First-principles data

GaAuCd2Te4 (I-42m) / HSE06+D3 / net magnetization 0.00 μB/atom
Cd4MgLi2SiTe8 (I-4m2) / r²SCAN+rVV10 / net magnetization 0.00 μB/atom